We ran r²SCAN ΔSCF on r²SCAN+rVV10 geometries on a surface Ru atom (bonded to 6 Al and 4 Ru, and to O of the adsorbate; 0.1 Å above the adsorbate-free surface's top heavy atom) beside intact adsorbed H2O2 on bare RuAl (110) substrate (coverage 1.00 per nm²) (remark: its lab check passed, but had no case like this; at best metastable, as a reacted form is lower) and found that its core-level Ru 3d5/2 binding-energy shift (relative to the substrate's own line) is 0.17 eV, its initial-state part of the Ru 3d5/2 shift (relative to the substrate's own line) is 0.32 eV and its final-state (screening) part of the Ru 3d5/2 shift (relative to the substrate's own line) is -0.15 eV.

When a Ru atom (in C8H10O2Ru; bonded to 6 C, and to Pt of the surface) of the adsorbed product of the step Ru(dmbd)(CO)3 → Ru(dmbd)(CO)2* + CO* (dmbd = 2,3-dimethylbutadiene) on clean (111) surface of platinum (coverage 0.94 per nm²) is calculated with PBEsol ΔSCF on r²SCAN+rVV10 geometries (remark: not checked against measurements; the program warned about the relaxation's electronic state; the product may have lower forms; less sure for a transition metal in a compound), the core-level Ru 3d5/2 binding-energy shift (relative to Ru bonded to 7 C in gaseous Ru(dmbd)(CO)3, after adding the adsorbate-free surface's work function) is -1.24 eV.